First-principles data

Formula  Symmetry  System  Method  Remark  Result  measured
monoclinic SbAs3Se2Te4  Pm, no. 6  -  r2SCAN+D3(BJ)  -  ⟨d⟩ from the As site to its 6 NNs 2.833 Å  -
rhombohedral La2Rh3Cd  R-3m, no. 166  -  GGA-PBEsol  -  elastic stiffness constant C33 210.7 GPa; elastic stiffness constant C44 27.23 GPa; ν_H 0.364; longitudinal wave velocity of the polycrystalline aggregate 4.129 km/s; transverse elastic wave velocity in the polycrystal 1.907 km/s; Debye characteristic temperature from elastic data 237.7 K  -
LaLuNi4Ga2  P-6m2  -  HSE  -  lowest zone-center optical phonon frequency (negative if imaginary) 53.13 cm^-1  -
orthorhombic TiIr2B4  Immm, no. 71  -  MS-PBEl  -  density of states within about 0.2 eV of the Fermi energy 0.295 states/eV per atom  -
cubic Zr5SnN8  F-43m, no. 216  -  r²SCAN  -  electron effective mass 0.53 m0  -
orthorhombic Ti3Ga4  Immm, no. 71  -1% [100] uniaxial strain  r²SCAN  -  first-shell Ga bond distance (max.) 3.040 Å; average transverse strain 0.278 %  -
orthorhombic NaHCl2  Pnnm, no. 58  +1.5% [010] uniaxial strain  SevenNet-l3i5 (machine-learned potential)  -  elastic strain energy 0.225 meV per atom; stress along the uniaxial loading direction (positive for tension) 0.227 GPa  -
rhombohedral In4Al3NAs6  R3m, no. 160  at the lattice parameters of Ga4Al3NAs6  r²SCAN  -  mean nearest-neighbour distance 2.342 Å; mean radius of the first coordination shell around the indium site 2.419 Å  -
FeCo2Ga  Fm-3m  at 3 GPa  PBEsol+SOC  -  net magnetic moment μ 1.24 μ_B/atom  FeCo2Ga (Fm-3m) at ambient pressure: saturation moment per atom = 1.29 μB
Hf3Zr3PtSb2  P-62m  +1% biaxial strain in the (0001) plane  HSE  -  theoretical bandgap energy 0.00 eV  -
monoclinic Ag3AsSSe3  Cm, no. 8  -  GGA-PBEsol  -  mean atomic volume 23.7 Å3/atom  -
tetragonal TiMoCN  P4/mmm, no. 123  at the lattice parameters of TiZrCN  GGA-PBEsol  without LO-TO splitting  top zone-centre optical mode 477 cm^-1  -